Simulation summary

At the hybrid DFT (HSE06) level, a Si dangling bond with two C back-bonds and one N back-bond near the nitridated SiO2/4H-SiC(11-20) interface (Δz = 0.7 Å into 4H-SiC from interface 2) (remark: one site in one model; this method failed its lab check) shows an ε(+1/0) − E_VBM, 4H-SiC of 1.41 eV and an ε(0/-1) − E_VBM, 4H-SiC of 2.77 eV.
At the scalar-relativistic ωB97M-V level, an isolated pair of neutral In and Tl atoms (lowest electronic state found, relative to the separate atoms) (remark: not checked against measurements; lacks spin-orbit coupling, which matters here) shows a V(r = 1.2 Å) of 145.3 eV, a V(r = 1.3 Å) of 94.58 eV, a V(r = 1.4 Å) of 61.48 eV, a V(r = 1.5 Å) of 40.08 eV, a V(r = 1.6 Å) of 26.13 eV and a V(r = 1.8 Å) of 10.90 eV.
According to r2SCAN+rVV10//rev-vdW-DF2, the CH₂CH(CH₂)O + O → CH₂CH(CH)O + OH reaction with all species adsorbed on Ir(111) (remark: the same calculation in rev-vdW-DF2 missed its lab check) has an E_a relative to separately adsorbed reactants of 1.41 eV.
According to HSE06-D3(BJ)//r2SCAN+rVV10, the reaction Ge2H6(g) + Cl* → GeH3* + GeH3Cl(g) (exchange with a surface group; the two bonds swap partners) at a surface Si atom on Si(001)-(2×1)-Cl surface (2.36 nm² cell) (remark: not checked against measurements) has a barrier height referenced to the adsorbed state of 2.37 eV and an apparent activation energy (TS relative to the separated reactants) of 2.06 eV.
At the RPBE//rev-vdW-DF2 level, the reaction Rh(cod)(Cp)* → Rh(cyclo[CH2CH2CHCHCH2CHCHCH])(Cp)* + H* on Rh(111) precovered with 7.6 O per nm² (1.57 nm² cell, cod: 1,5-cyclooctadiene) (remark: the layer rearranges into a higher form than its reference, and a lower one may exist; the search may have missed a lower arrangement of the layer) shows a change in transition-state energy from the clean surface, with both energies relative to the gas of -0.16 eV.
According to a collision-limit estimate on r2SCAN-D4//PBE0-D3(BJ), the gas-phase reaction AsMe2(OEt) → AsMe2 + OEt (remark: not checked against measurements) has a log10 of an upper bound on the high-pressure rate constant in s⁻¹ at 200 °C of -10.8, a log10 of an upper bound on the high-pressure rate constant in s⁻¹ at 300 °C of -5.5 and a log10 of an upper bound on the high-pressure rate constant in s⁻¹ at 400 °C of -1.7.
According to r2SCAN with semicore states, a Zn atom (bonded to 4 O at 1.89 to 2.04 Å) in amorphous InGaZnO₄ with a low mass density of 4.75 g cm⁻³ (defect-free, quenched sample 4) (remark: such values missed their lab check; a learned potential made the glass) has a nuclear quadrupole coupling constant C_Q of ⁶⁷Zn of 23.4 MHz.
According to transition-state theory on r2SCAN+rVV10, the reaction C6H6N* + H2O → aniline + OH* at a full inhibitor layer of aniline (bound by aniline → C6H6N* + ½ H2; 2.6 per nm²) on bare Mo(110) (1.54 nm² cell, gas at 10 Pa) (remark: this method missed its lab check on layers' densities and losses) has an Arrhenius E_a of the reaction from the adsorbed state at 250 °C of 1.15 eV, a log10 of the prefactor of the reaction from the adsorbed state in s⁻¹ at 250 °C of 9.8, a base-10 logarithm of the unimolecular rate constant from the adsorbed state in s⁻¹ at 250 °C of -1.3, a log10 of the back-reaction rate constant in s⁻¹ at 250 °C of 9.0, a −k_B d ln k_des/d(1/T) of the gaseous product at 250 °C of 1.64 eV and a log10 of the product desorption prefactor in s⁻¹ (250 °C) of 20.6.